With r²SCAN+D4, we obtain for Cl1 H3 O1 (No. 160) an E_form of -0.95 eV/atom. With r²SCAN+U, we obtain for Co1 Li1 O9 P3 (No. 19) a mass density of 3.22 g/cm3 and a decomposition energy ΔEd (compound minus competing phases) of -7 meV atom⁻¹. Calculations on Ba1 F6 Ni1 (No. 148) with HSE06 yield a theoretical E_gap of 4.32 eV. With HSE06, we obtain for Bi1 I1 Lu4 O4 (No. 65) a theoretical E_gap of 1.03 eV. With HSE06, we obtain for Hf2 O6 Te1 (No. 41) a theoretical E_gap of 4.39 eV. Calculations on Ca2 O12 Ti5 (No. 2) with r2SCAN yield a theoretical E_gap of 3.27 eV. Calculations on Bi2 F17 Na2 Sc3 (No. 2) (spin-unpolarized) with r²SCAN+rVV10 yield a shear modulus G of 19.7 GPa and an E of 49.4 GPa. Calculations on Ir2 Mn1 (No. 62) (transition: Néel) with PBE linear response yield a θCW (linear response) of -525 K. With PBE, we obtain for O4 Pb1 S1 (No. 12) a magnetic moment per atom of 0.00 Bohr magnetons per atom. Calculations on Cl6 Cr1 Mo1 (No. 148) with PBE yield a mass density of 3.36 g/cm3, a decomposition energy ΔEd (compound minus competing phases) of 137 meV atom⁻¹ and a cohesive energy (E_coh) of 3.31 eV/atom. Experimentally, F3 Sb1 (orthorhombic, Ama2) has a density of 4.38 g/cm³ (298 K). Calculations on F3 Sb1 (No. 136) with r²SCAN+D4 yield a mass density of 4.50 g/cm3. With r2SCAN, we obtain for Ce1 Pt1 Rh1 (No. 74) a mass density of 12.96 g/cm3, a decomposition energy ΔEd (compound minus competing phases) of -14 meV atom⁻¹, a cohesive energy (E_coh) of 5.99 eV/atom and a DOS(EF) of 1.33 per eV per atom. With PET-OMat, on slabs that it relaxed and DFT didn't, we obtain for As2 Ba3 O8 (No. 166) (face: (0 0 1)) a weighted surface energy of the Wulff shape (slabs relaxed by MLIP only) of 0.47 J m-2, a surface area contribution of the main facet family to the equilibrium morphology (slabs optimised with an ML potential alone) of 44 %, a Wulff shape flatness (slabs relaxed with an MLIP only) of 1.54, an equilibrium crystal shape (ECS) elongation from MLIP-only slab relaxations of 1, an ECS sphericity from surface slabs optimised with an ML potential alone of 0.87 and a fraction of the equilibrium crystal shape covered by {001} facets, from slabs relaxed only with a machine-learned potential of 32 %. Calculations on Co2 Hf5 Ni7 Sc5 (No. 1) with r2SCAN yield a mass density of 8.81 g/cm3, a decomposition energy ΔEd (compound minus competing phases) of 82 meV atom⁻¹, a cohesive energy (E_coh) of 5.31 eV/atom and a DOS(EF) of 0.56 per eV per atom. With HSE06, we obtain for Ba1 Ir2 Se4 (No. 11) a theoretical E_gap of 1.87 eV. With an optimally tuned hybrid (PBE-based, with a spin-orbit correction), we obtain for Cs1 Na3 S4 Ti1 (No. 215) a theoretical smallest vertical gap minus fundamental gap at the optimally tuned hybrid level of 0.22 eV. Calculations on Gd1 Ni2 Sn2 (No. 129) with r2SCAN yield a mass density of 8.83 g/cm3, a decomposition energy ΔEd (compound minus competing phases) of -18 meV atom⁻¹, a cohesive energy (E_coh) of 4.47 eV/atom and a DOS(EF) of 0.47 per eV per atom. With PBE0, we obtain for F6 Hf1 Mg1 (No. 225) a theoretical E_gap of 10.48 eV. Calculations on Bi2 Pd1 Sc1 Ti4 (No. 140) with PBE yield a volume per atom of 19.8 A^3/atom. Calculations on Cs2WO2F4 (Imm2) with a learned potential, on a structure that the potential relaxed and DFT didn't yield a volume of the MLFF-optimized structure without DFT optimization of 20.62 A^3/atom, a formation energy from a machine-learning potential on its own relaxed structure without DFT relaxation of -2.819 eV/atom and a ML-potential decomposition energy (negative if stable, structure relaxed by the potential and not by DFT) of -64 meV atom⁻¹. With r2SCAN, we obtain for B1 Sn3 Zr5 (No. 193) a mass density of 7.40 g/cm3, a decomposition energy ΔEd (compound minus competing phases) of -32 meV atom⁻¹, a cohesive energy (E_coh) of 5.68 eV/atom and a DOS(EF) of 0.54 per eV per atom. Calculations on Cs1 F4 Mn1 (No. 127) with r2SCAN yield a mass density of 4.32 g/cm3, a decomposition energy ΔEd (compound minus competing phases) of -4 meV atom⁻¹ and a cohesive energy (E_coh) of 4.25 eV/atom. With r2SCAN, we obtain for Eu1 K1 O6 W2 (No. 225) a B0 of 222 GPa. With r²SCAN+U, we obtain for Ac2 Co1 Ni1 O6 (No. 148) a mass density of 9.26 g/cm3 and a decomposition energy ΔEd (compound minus competing phases) of -11 meV atom⁻¹. With r2SCAN, we obtain for CaPtSc2O5 (Cmcm) a theoretical E_gap of 1.65 eV. With PBE, we obtain for As2 Li4 O7 (No. 12) a magnetic moment per atom of 0.00 Bohr magnetons per atom. With r2SCAN, we obtain for Mn1 Pt1 Ti1 (No. 62) a magnetic moment per atom of 1.05 Bohr magnetons per atom. With r2SCAN, we obtain for Ce1 Fe3 Si2 (No. 191) a volume per atom of 14.7 A^3/atom. With r2SCAN, we obtain for Pd3 Sb4 Tb3 (No. 220) an E_form of -1.04 eV/atom. With r2SCAN, we obtain for Al1 N4 Na1 Si2 (No. 4) a theoretical E_gap of 3.59 eV. With r2SCAN, we obtain for LiSr2SiO4F (P21/m) an E_form of -3.27 eV/atom. Calculations on Cu7 O8 (No. 71) with r2SCAN yield a maximum magnetic moment on an individual atom of 0.72 μ_B, a magnetization of 0.08 T, an abs(P(EF)) of 15 % and a min(E_non-FM) − EFM of -38.5 meV per magnetic atom.